First-principles data

Crystal & Case & Method & Remark & Atomic p spin population ρp (PAW sphere) [electrons] \\
\hline
ZnO & N atom occupying an O lattice site next to a Cu atom occupying a Zn lattice site, charge +3, spin 1/2, about Cs symmetry, nucleus: N with 1 O at 1.25 Å and 1 Cu at 1.88 Å, part of the defect and with the most spin & HSE06 hybrid DFT & may be spin-contaminated & 0.743 \\
GaN & Mo interstitial, charge +3, spin 3/2, about Cs symmetry, nucleus: N with 3 Ga at 1.95 to 1.98 Å and 1 Mo at 2.04 Å, 2.04 Å from the atom with the most spin & HSE06 hybrid DFT & - & 0.103 \\
monoclinic HfO2 & Zr atom occupying a Hf lattice site next to an Al atom occupying a Hf lattice site, charge 0, spin 1/2, about C1 symmetry, nucleus: O with 1 Al at 2.12 Å and 2 Hf at 2.29 Å, with the most spin & HSE06 hybrid DFT & a lower, rearranged state exists & 0.694 \\
AlN & vacant Al site next to a Sc atom occupying an Al lattice site, charge -2, spin 1/2, about C1 symmetry, nucleus: N with 3 Al at 1.87 to 1.89 Å, with the most spin & HSE06 hybrid DFT & - & 0.519 \\